According to transition-state theory on r2SCAN+rVV10, the reaction O-H* + MoCl5 → O-MoCl4* + HCl at a full inhibitor layer of (dimethylamino)dimethyl(octyl)silane (bound by SiMe2(nOct)(NMe2) + H* → SiC10H23* + C2H7N; 2.8 per nm²), less one molecule per cell, on amorphous SiO2 with 4.1×10¹⁴ OH/cm² (cell footprint 1.45 nm², gas pressure set to 10 Pa) (remark: not checked against measurements; one patch of a glass that a learned potential made; the reference layer relaxed to a lower form; the slab has a lower form; with estimated vibrations) has an Arrhenius Ea of the reaction from the adsorbed state at 400 °C of 0.46 eV, a log10 of the first-order pre-exponential factor for reaction of the adsorbed species in s⁻¹ at 400 °C of 10.6, a decadic logarithm of the rate coefficient in s⁻¹ for reaction out of the adsorbed state at 400 °C of 7.2, a common logarithm of the rate coefficient for the reverse process (per second) at 400 °C of 9.9 and a log10 of the reaction probability per impingement at T = 400 °C of -5.5.
At the transition-state theory on rev-vdW-DF2//r2SCAN+rVV10 level, the reaction MoO2Cl2 → MoOCl2* + O* at a full inhibitor layer of aniline (bound by aniline → C6H6N* + ½ H2; 3.5 per nm²) on W(110), with half a layer of O in threefold hollows (2×1) (1.70 nm² cell, gas at 10 Pa) (remark: not checked against measurements; from a constrained structure, not a true saddle; the top may be a constrained point on the way into the layer; with estimated vibrations) shows an Arrhenius Ea of the reaction from the adsorbed state at 400 °C of 1.04 eV, a decadic logarithm of the rate coefficient in s⁻¹ for reaction out of the adsorbed state at 400 °C of 4.0, a common logarithm of the rate coefficient for the reverse process (per second) at 400 °C of 6.3 and a log₁₀ of the forward reaction rate per surface site (s⁻¹) at 400 °C, back reaction ignored of -6.9.
At the transition-state theory on rev-vdW-DF2//r2SCAN+rVV10 level, the reaction Mo(CO)6 → Mo(CO)5* + CO* at a full inhibitor layer of ethanol (bound by EtOH → C2H5O* + ½ H2; 6.7 per nm²), less one molecule per cell, on clean (100)-oriented TiN surface (cell footprint 1.78 nm², gas pressure set to 10 Pa) (remark: not checked against measurements; with estimated vibrations) shows an Arrhenius Ea of the reaction from the adsorbed state at 250 °C of 1.59 eV, a decadic logarithm of the rate coefficient in s⁻¹ for reaction out of the adsorbed state at 250 °C of -4.7 and a log₁₀ of the forward reaction rate per surface site (s⁻¹) at 250 °C, back reaction ignored of -13.8.
According to transition-state theory on r2SCAN+rVV10, the reaction O-H* + MoO2(acac)2 → O-MoO2(acac)* + Hacac (MoO2(acac)2 = bis(acetylacetonato)dioxomolybdenum) on Cu2O(100) with 5.6 bridging OH per nm² (a model of copper's native oxide) (1.43 nm² cell, gas at 10 Pa) (remark: this method missed its lab check on sticking probabilities; a lower path may exist; crowded by its periodic images; the saddle covers only part of the step) has an Arrhenius Ea of the reaction from the adsorbed state at 250 °C of 0.72 eV, a log10 of the first-order pre-exponential factor for reaction of the adsorbed species in s⁻¹ at 250 °C of 12.9, a decadic logarithm of the rate coefficient in s⁻¹ for reaction out of the adsorbed state at 250 °C of 6.0 and a log10 of the reaction probability per impingement at T = 250 °C of -0.1.
According to transition-state theory on HSE06-D3(BJ)//r2SCAN+rVV10, the reaction [C6H5N]H* + Y(MeCp)3 → [C6H5N]Y(MeCp)2* + MeCpH (Y(MeCp)3 = tris(methylcyclopentadienyl)yttrium) at a full inhibitor layer of aniline (bound by aniline + OH* → C6H6N* + H2O; 4.2 per nm²), less one molecule per cell, on amorphous HfO2 with 6.7×10¹⁴ OH/cm² (cell footprint 1.19 nm², gas pressure set to 10 Pa) (remark: not checked against measurements; an unconfirmed saddle; one patch of a glass that a learned potential made; with estimated vibrations) has an Arrhenius Ea of the reaction from the adsorbed state at 250 °C of 2.35 eV, a decadic logarithm of the rate coefficient in s⁻¹ for reaction out of the adsorbed state at 250 °C of -11.5, a common logarithm of the rate coefficient for the reverse process (per second) at 250 °C of 3.7 and a log10 of the reaction probability per impingement at T = 250 °C of -21.0.
According to transition-state theory on HSE06-D3(BJ)//r2SCAN+rVV10, the reaction Mo(CO)6 → Mo(CO)5* + CO at a full inhibitor layer of trimethoxy(phenyl)silane (bound by SiPh(OMe)3 + H* → SiC8H11O2* + CH4O; 1.8 per nm²), less one molecule per cell, on amorphous Al2O3 with 7.2×10¹⁴ OH/cm² (cell footprint 1.11 nm², gas pressure set to 10 Pa) (remark: not checked against measurements; one patch of a glass that a learned potential made; the slab has a lower form; with estimated vibrations) has an Arrhenius Ea of the reaction from the adsorbed state at 250 °C of 1.31 eV, a decadic logarithm of the rate coefficient in s⁻¹ for reaction out of the adsorbed state at 250 °C of 0.5, a common logarithm of the rate coefficient for the reverse process (per second) at 250 °C of 7.0 and a log10 of the reaction probability per impingement at T = 250 °C of -9.0.
At the transition-state theory on r2SCAN+rVV10 level, the reaction O-H* + MoO2Cl2 → O-MoO2Cl* + HCl at a full inhibitor layer of (dimethylamino)trimethylsilane (bound by SiMe3(NMe2) + H* → SiC3H9* + C2H7N; 2.3 per nm²) on hydroxylated rutile-type SnO2(110) with 4.7 μ1-OH and 4.7 μ2-OH per nm² (cell footprint 1.29 nm², gas pressure set to 10 Pa) (remark: not checked against measurements; from a constrained structure, not a true saddle; sensitive to the slab's thickness; the products lie above the transition state; with estimated vibrations) shows an Arrhenius Ea of the reaction from the adsorbed state at 400 °C of 0.54 eV, a log10 of the first-order pre-exponential factor for reaction of the adsorbed species in s⁻¹ at 400 °C of 12.5, a decadic logarithm of the rate coefficient in s⁻¹ for reaction out of the adsorbed state at 400 °C of 8.5 and a log10 of the reaction probability per impingement at T = 400 °C of -8.6.
At the transition-state theory on rev-vdW-DF2//r2SCAN+rVV10 level, the reaction MoO2Cl2 → MoO2Cl2 (which only trades Cl with the surface, and is left with no bond to it) on Cu(100) with 0.5 ML Cl in fourfold hollows, c(2×2) (cell footprint 1.01 nm², gas pressure set to 10 Pa) (remark: this method missed its lab check on sticking probabilities; a higher saddle may lie on the way; the saddle may be that of another motion) shows an Arrhenius Ea of the reaction from the adsorbed state at 250 °C of 0.68 eV, a decadic logarithm of the rate coefficient in s⁻¹ for reaction out of the adsorbed state at 250 °C of 5.0 and a log₁₀ of the forward reaction rate per surface site (s⁻¹) at 250 °C, back reaction ignored of -4.9.
At the transition-state theory on r2SCAN+rVV10 level, the reaction Mo(CO)2(NO)* + H2 → MoH(CO)2(NO)* + H* (with that H on an atom that held the fragment) on hydroxylated monoclinic ZrO2(-111), with 4.5 bridging OH per nm², carrying the product of O-H* + Mo(MeCp)(CO)2(NO) → O-Mo(CO)2(NO)* + MeCpH (cell footprint 1.33 nm², gas pressure set to 10 Pa) (remark: not checked against measurements; the reference surface relaxed to a lower form) shows an Arrhenius Ea of the reaction from the adsorbed state at 250 °C of 0.43 eV, a log10 of the first-order pre-exponential factor for reaction of the adsorbed species in s⁻¹ at 250 °C of 9.4, a decadic logarithm of the rate coefficient in s⁻¹ for reaction out of the adsorbed state at 250 °C of 5.2, a common logarithm of the rate coefficient for the reverse process (per second) at 250 °C of 1.2 and a log₁₀ of the forward reaction rate per surface site (s⁻¹) at 250 °C, back reaction ignored of -1.8.
At the transition-state theory on optB88-vdW//r2SCAN+rVV10 level, the reaction N-H* + Ni(dmap)2 → N-Ni(dmap)* + Hdmap (Ni(dmap)2 = bis(1-dimethylamino-2-propoxo)nickel) on NH2/NH-terminated amorphous Si3N4 (4.3 NH2/nm², 4.3 NH/nm²) (cell footprint 2.33 nm², gas pressure set to 10 Pa) (remark: r2SCAN+rVV10 missed its lab check on sticking probabilities; a lower, reacted state exists; a structure isn't fully relaxed; its edge-sharing tetrahedra may be unusually reactive; its electronic state is in doubt; one patch of a glass that a learned potential made; the slab has a lower form) shows an Arrhenius Ea of the reaction from the adsorbed state at 250 °C of 1.15 eV, a decadic logarithm of the rate coefficient in s⁻¹ for reaction out of the adsorbed state at 250 °C of 2.6 and a log10 of the reaction probability per impingement at T = 250 °C of -4.3.
At the transition-state theory on r2SCAN+rVV10 level, the reaction [C8H17O3P]H* + HfCp(NMe2)3 → [C8H17O3P]Hf(C5H5)(NMe2)2* + HNMe2 (HfCp(NMe2)3 = (cyclopentadienyl)tris(dimethylamido)hafnium) at a full inhibitor layer of octylphosphonic acid (bound by OctPO3H2 → PC8H18O3* + ½ H2; 5.7 per nm²), less one molecule per cell, on clean ruthenium (0001) surface (cell footprint 1.57 nm², gas pressure set to 10 Pa) (remark: not checked against measurements; from a constrained structure, not a true saddle; the reference layer relaxed to a lower form; with estimated vibrations) shows an Arrhenius Ea of the reaction from the adsorbed state at 250 °C of 6.43 eV, a log10 of the first-order pre-exponential factor for reaction of the adsorbed species in s⁻¹ at 250 °C of 8.4, a decadic logarithm of the rate coefficient in s⁻¹ for reaction out of the adsorbed state at 250 °C of -53.6 and a log10 of the reaction probability per impingement at T = 250 °C of -66.7.
According to transition-state theory on rev-vdW-DF2//r2SCAN+rVV10, the reaction Ta(NtBu)(NMe2)3 → C10H26N4Ta* + H* (by C-H scission; Ta(NtBu)(NMe2)3 = (tert-butylimido)tris(dimethylamido)tantalum) at a full inhibitor layer of butanethiol (bound by BuSH → C4H9S* + ½ H2; 5.9 per nm²), less one molecule per cell, on clean molybdenum (110) surface (cell footprint 1.54 nm², gas pressure set to 10 Pa) (remark: not checked against measurements; from a constrained structure, not a true saddle; its electronic state is in doubt; with estimated vibrations) has an Arrhenius Ea of the reaction from the adsorbed state at 250 °C of 3.61 eV and a decadic logarithm of the rate coefficient in s⁻¹ for reaction out of the adsorbed state at 250 °C of -25.1.
According to transition-state theory on HSE06-D3(BJ)//r2SCAN+rVV10, the reaction SiMe2(NMe2)2 → SiMe2(NMe2)* + NMe2* (SiMe2(NMe2)2 = bis(dimethylamino)dimethylsilane) on OH-covered wurtzite CoO(0001) (5.7 bridging OH/nm²) as a model for the native oxide on Co (cell footprint 1.40 nm², gas pressure set to 10 Pa) (remark: r2SCAN+rVV10 missed its lab check on sticking probabilities; includes a rearrangement of the surface) has an Arrhenius Ea of the reaction from the adsorbed state at 250 °C of 0.78 eV, a decadic logarithm of the rate coefficient in s⁻¹ for reaction out of the adsorbed state at 250 °C of 7.3 and a log₁₀ of the forward reaction rate per surface site (s⁻¹) at 250 °C, back reaction ignored of -2.1.
At the transition-state theory on r2SCAN+rVV10 level, the reaction Ru(EtCp)(dmpd) → C14H19Ru* + H* (by C-H scission; Ru(EtCp)(dmpd) = (2,4-dimethylpentadienyl)(ethylcyclopentadienyl)ruthenium) on clean cobalt (0001) surface (cell footprint 0.84 nm², gas pressure set to 10 Pa) (remark: this method missed its lab check on sticking probabilities; a lower, reacted state exists; crowded by its periodic images; the saddle may be that of another motion) shows an Arrhenius Ea of the reaction from the adsorbed state at 250 °C of 0.52 eV, a log10 of the first-order pre-exponential factor for reaction of the adsorbed species in s⁻¹ at 250 °C of 12.9, a decadic logarithm of the rate coefficient in s⁻¹ for reaction out of the adsorbed state at 250 °C of 7.9, a common logarithm of the rate coefficient for the reverse process (per second) at 250 °C of -1.9 and a log10 of the reaction probability per impingement at T = 250 °C of 0.0.
At the transition-state theory on r2SCAN+rVV10 level, the reaction O-H* + Hf(MeCp)2Me(OMe) → O-Hf(MeCp)2Me* + MeOH (Hf(MeCp)2Me(OMe) = methoxo(methyl)bis(methylcyclopentadienyl)hafnium) on (2×1)-reconstructed Si(100) with each dimer capped by one OH and one H (OH groups all on the same side of the row) (cell footprint 1.18 nm², gas pressure set to 10 Pa) (remark: this method missed its lab check on sticking probabilities) shows an Arrhenius Ea of the reaction from the adsorbed state at 250 °C of 0.43 eV, a log10 of the first-order pre-exponential factor for reaction of the adsorbed species in s⁻¹ at 250 °C of 11.6, a decadic logarithm of the rate coefficient in s⁻¹ for reaction out of the adsorbed state at 250 °C of 7.4, a common logarithm of the rate coefficient for the reverse process (per second) at 250 °C of 6.7 and a log10 of the reaction probability per impingement at T = 250 °C of -3.5.
At the transition-state theory on HSE06-D3(BJ)//r2SCAN+rVV10 level, the reaction C4H10O3P* + H2O → BuPO3H2 + OH* at a full inhibitor layer of butylphosphonic acid (bound by BuPO3H2 + OH* → PC4H10O3* + H2O; 1.4 per nm²) on amorphous WO3 with 4.1 OH/nm² (model of the native oxide on W) (cell footprint 1.46 nm², gas pressure set to 10 Pa) (remark: r2SCAN+rVV10 missed its lab check on layers' densities and losses; an approximate top, which may be no true saddle; an unconfirmed saddle; one patch of a glass that a learned potential made; with estimated vibrations) shows an Arrhenius Ea of the reaction from the adsorbed state at 250 °C of 1.98 eV, a decadic logarithm of the rate coefficient in s⁻¹ for reaction out of the adsorbed state at 250 °C of -3.9, a common logarithm of the rate coefficient for the reverse process (per second) at 250 °C of 1.2 and a log10 of the reaction probability per impingement at T = 250 °C of -15.4.